DFT results

## TaWNb₂S₈ [P3m1, no. 156]
HSE06+D3(BJ) results
DOS within ~0.4 eV of EF: 0.428 states/eV per atom

## MoCr5 [Cmmm]
DFT (PBEsol) results
formation enthalpy: 0.06 eV atom⁻¹